Crystal & Space group & Case & Functional & Remark & Result \\
\hline
a-InGaO (In:Ga = 1:1) & - & O atom (bonded to 2 In and 1 Ga; 3.52 Å from the defect) at an O vacancy (charge 0; the missing O was bonded to 2 In and 2 Ga; nearest metals In at 2.0 Å, Ga at 2.0 Å, Ga at 2.4 Å, In at 2.9 Å and In at 3.4 Å) & LAK on r2SCAN geometries & such values missed their lab check; a learned potential made the glass & ¹⁷O C_Q 5.71 MHz \\
α-cristobalite SiO2(101) with 4.9 single silanols per nm² & - & band of the O-H stretch of hydrogen-bonded OH bonded to Hf and Si (one mode per cell) at the reacting site before the step O-HfCl3* + MeNH2 → O-HfCl2(NHMe)* + HCl (earlier: HfCl4 binds at O-H and loses Cl as HCl), 1.6 nm² cell & r2SCAN+rVV10 & such values missed their lab check in r2SCAN+rVV10 & harmonic normal-mode frequency 3537 cm⁻¹; harmonic frequency ω of the deuterated analog (D for H) 2576 cm⁻¹ \\
Ta at the Σ17 (410)[001] symmetric tilt grain boundary in fcc Cu & - & one solute atom per 0.79 nm² & GGA-PBEsol & the same calculation in r2SCAN missed its lab check & energy change on moving the solute from a substitutional site in bulk Cu to the most stable segregation site -1.09 eV \\
ferroelectric orthorhombic HfO$_2$ & - & (Ti$_{\mathrm{Hf}}$ + C$_{\mathrm{O}}$) complex, charge +1, spin 1/2, on the O site with 3 Hf at a mean 2.10 Å, about C1 symmetry, nucleus: Hf with 7 O at 2.09 to 2.27 Å, 3.11 Å from the atom with the most spin & DD-PBE0 on HSE06 geometries & hardly checked against measurements for such a metal; this charge is never the stable one; the electron may be partly the host's own; the isotropic part lacks core polarization & isotropic hyperfine coupling constant of ¹⁷⁷Hf 19.3 MHz; axial part (A∥ − A$_{iso}$)/2 of the ¹⁷⁷Hf hyperfine tensor 1.48 MHz \\
monoclinic ZrO2 & P21/c & Ge on Zr's site next to Ge on Zr's site, charge -1, spin 1/2, about C1 symmetry, nucleus: Zr with 7 O at 2.05 to 2.27 Å, 3.64 Å from the atom with the most spin & DD-PBE0 on HSE06 geometries & this charge is never the stable one; the isotropic part is numerically unsure by about 3 MHz; the isotropic part lacks core polarization & ⁹¹Zr Fermi contact term A$_{iso}$ -5.98 MHz \\
amorphous InGaZnO4 & - & O atom (bonded to 1 Ga and 2 Zn; 2.86 Å from the defect) at an O vacancy with one H 4.0 Å away (charge -1; as H on metal; the missing O was bonded to 1 In, 1 Ga and 1 Zn; the metals nearest to the vacant site are Ga at 1.4 Å, In at 1.7 Å, Zn at 2.2 Å, Zn at 3.3 Å and In at 3.5 Å) & r²SCAN & not checked against measurements; a learned potential made the glass; metals trap two of the electrons, and in HSE06 such forms are almost never as stable as charge +1; without the cell's charged background, about 0.2 eV higher per unit of positive charge; with the core hole its sign may differ & O 1s XPS binding energy shift (initial-state approximation) referenced to the mean of all O sites in the defect-free film -0.20 eV; change in the atom's initial-state O 1s binding energy on introducing the defect 0.01 eV \\
CH$_3$OH* → CH$_3$* + OH* on the Mo(110) surface with 2.3 (Cp) nm⁻² preadsorbed & - & A = 1.75 nm² & rev-vdW-DF2 & not checked against measurements & ΔE of reaction with adsorbates at infinite separation -1.89 eV \\
second intermediate in the aqueous cleavage of the Nb-N bond of NbO(OH)2-NHNbO(OH)2 (a cluster model of the oxidised surface of a nitride of Nb) by HF & - & 3 further explicit waters, etchant at 1 mol/L, a path on which the metal first binds the new group; at this point: with the bond whole and a new group other than water on the metal & ωB97M-V/SMD//B3LYP-D4 & - & Nb–N(leaving group) Wiberg bond index 0.39; IAO charge on the central Nb atom 1.84 e; IAO charge on the leaving N -0.96 e; bond order (Wiberg) of the new Nb–F linkage 0.60 \\